Th6Rb12Se19 [P1] by r2SCAN+rVV10 → calculated band gap 2.6 eV
HgGeSe3 [C2221] by an optimally tuned hybrid with spin-orbit coupling → calculated band gap 1.9 eV